Simulation summary

| formula | symmetry | system | theory | calculated band gap [eV] | lab value |
|---|---|---|---|---|---|
| Ba3SrTa2O9 | P-3m1 | - | rev-vdW-DF2 | 3.58 | - |
| K2PtS2 | Immm | +3% biaxial strain in the (010) plane | DFT-HSE06 | 2.32 | - |
| As3In7N3Sb | Imm2 | under uniaxial strain of -0.8% in the [001] direction | DFT-HSE06 | 0.00 | - |
| AsCdRb | P4/nmm | - | DFT-r2SCAN | 0.58 | - |
| AgRuVZn | F-43m | - | DFT-HSE06 | 0.00 | - |
| Si7Sn | I-42m | at p = 1 GPa | DFT (LDA) | 0.33 | - |
| Hf2Mo3Ta | P4mm | - | HSEsol | 0.00 | - |
| Se4TeZn5 | C2/m | - | DFT (LDA) | 0.00 | - |
| Br2I2In2Pb | C2/m | (100) in-plane biaxial strain of +2.4% | M05 | 2.88 | - |
| Ca3O4Zn | Cmmm | - | revTPSS | 2.99 | - |
| Al2InN4Sc | C2/m | - | WC | 1.90 | - |
| Mn2B | I4/mcm | - | DFT (LDA) | 0.00 | Mn2B (phase not stated): band gap = 0 eV (a metal, no gap) |
| NaO2Sc | I-42d | - | optB88-vdW | 3.99 | - |
| Ba3Sr | P-6m2 | - | DFT (LDA) | 0.00 | - |
| LiC2O2 | C2/m | +2% biaxial strain in the (010) plane, other dimensions held | DFT-HSE06 | 3.81 | - |
| CdMgPd2 | Fm-3m | - | DFT-HSE06 | 0.00 | - |